Computed values

ordered Mg0.5Hg0.5Te (space group Pmn2_1, no. 31) by GW (G₀W₀@r²SCAN) → calculated energy gap 1.55 eV
Ir4NaP12 (space group Im-3, no. 204) by r²SCAN → calculated energy gap 0.00 eV
Sr8P5 (space group C2/m, no. 12) by r²SCAN+rVV10 → calculated energy gap 0.00 eV
ErBaCsO3 (space group Cmcm, no. 63) by HSE (remark: 4f levels left out) → calculated energy gap 4.39 eV
UTl2KCl6 (space group C2/m, no. 12) by r²SCAN+U → calculated energy gap 1.45 eV
Zn4RuTi5 (space group P4/mmm, no. 123) by r²SCAN → calculated energy gap 0.00 eV
CuLa4Ge8 (space group Pmm2, no. 25) by r²SCAN → calculated energy gap 0.00 eV
SrAl2P4O14 (space group P-1, no. 2) by HSE → calculated energy gap 7.28 eV
HgBi4S7 (space group Cm, no. 8) by HSE → calculated energy gap 1.47 eV
LiSeF5 (space group Cc, no. 9) by HSE → calculated energy gap 7.16 eV
TaYN2 (space group P6_3/mmc, no. 194) by HSE → calculated energy gap 0.00 eV
RbNaS2H2 (space group I4/m, no. 87) by HSE → calculated energy gap 4.44 eV
RhNiTiMg (space group F-43m, no. 216) by r²SCAN → calculated energy gap 0.00 eV
C4H7CdIN2OS2 (space group P21/c) by HSE → calculated energy gap 4.35 eV
ThPtRa2O6 (space group Fm-3m, no. 225) by HSE → calculated energy gap 3.92 eV
Al2Mn6Ca7SrO20 (space group P1, no. 1) by HSE → calculated energy gap 1.95 eV
TiMg14CaO16 (space group Pmmm, no. 47) by HSE → calculated energy gap 1.40 eV
Cd6SnO8 (space group Fm-3m) by r²SCAN → calculated energy gap 0.57 eV
URbSeS (space group R3m, no. 160) by HSE → calculated energy gap 0.65 eV
V4TiMnO12 (space group C2, no. 5) by r²SCAN+U → calculated energy gap 0.99 eV
PaPb2Br8 (space group C2/m, no. 12) by HSE → calculated energy gap 2.99 eV
ZrCu3Cs2F12 (space group R-3m, no. 166) by HSE → calculated energy gap 4.71 eV
TaErO4 (space group C2/c, no. 15) by HSE (remark: 4f levels left out) → calculated energy gap 5.75 eV
YCaS2 (space group P6_3/mmc, no. 194) by r²SCAN → calculated energy gap 0.00 eV